Calculated properties

AK13 gives CoNaCs2C6N6 [Fm-3m, #225] (remark: doubtful) a hole mass (harmonic mean over directions) of 8.593 m_e.
HSE06+D3 gives C12H14N4O2 [P21/c, #14] (at 6 GPa) (remark: doubtful) a hole mass (harmonic mean over directions) of 5.108 m_e.
rVV10 predicts that C6H2Br2N2O [P212121, #19] (remark: doubtful) has a hole mass (harmonic mean over directions) of 6.223 m_e.
rev-vdW-DF2 predicts that MgPb2I6 [C2/m] (remark: doubtful) has a hole mass (harmonic mean over directions) of 1.234 m_e.
GLLB-SC predicts that SiGe [P-6m2] has a hole mass (harmonic mean over directions) of 0.200 m_e.
r²SCAN+D3(BJ) gives BiAs7S12 [Pm, #6] (keeping the BiAs7Se12 lattice) a hole mass (harmonic mean over directions) of 2.201 m_e.
DFT-r2SCAN predicts that AgLi2F3 [P-3m1, #164] (at 4.5 GPa) (remark: doubtful) has a hole mass (harmonic mean over directions) of 2.777 m_e.
TASK gives SnGeSi6 [I-4, #82] (+1.2% biaxial strain parallel to (100)) a hole mass (harmonic mean over directions) of 0.177 m_e.
r²SCAN+rVV10 gives W3MoTe8 [Imm2, #44] (under biaxial strain of +2% in the (010) plane, other dimensions fixed) (remark: doubtful) a hole mass (harmonic mean over directions) of 1.129 m_e.
PBEsol+D3(BJ) predicts that InCd2LiTe4 [I-42m, #121] has a hole mass (harmonic mean over directions) of 0.253 m_e.
r²SCAN+D3(BJ) gives In2AlGaSe6 [R3m] (+0.75% uniaxial strain along [11-20]) a hole mass (harmonic mean over directions) of 0.718 m_e, an energy relative to the unstrained cell of 0.353 meV/atom and a uniaxial stress, positive in tension of 0.624 GPa.
DFT-PBEsol predicts that Li2CsCl3 [P-4m2, #115] (remark: doubtful) has a hole mass (harmonic mean over directions) of 1.849 m_e.
DFT-r2SCAN gives Zn4MgS4Te [I-4m2, #119] (keeping the MgCd4S4Te lattice) (remark: doubtful) a hole mass (harmonic mean over directions) of 0.581 m_e.
DFT-r2SCAN predicts that CdGa2S2Se2 [P1] has a hole mass (harmonic mean over directions) of 0.776 m_e, a shear modulus (Hill average) of 21.97 GPa, a Young's modulus (Hill average) of 55.85 GPa, a Poisson's ratio (Hill average) of 0.271 and a longitudinal speed of sound in a polycrystal of 3.905 km/s.
DFT-PBEsol gives Al5InP6 [C222, #21] (-0.75% biaxial strain parallel to (001)) a hole mass (harmonic mean over directions) of 0.343 m_e, an energy relative to the unstrained cell of 0.913 meV/atom and a mean in-plane stress, positive in tension of -0.910 GPa.
mBJ gives SnGe4Te5 [Cm, #8] (uniaxial [100] strain of +2%) a hole mass (harmonic mean over directions) of 0.076 m_e.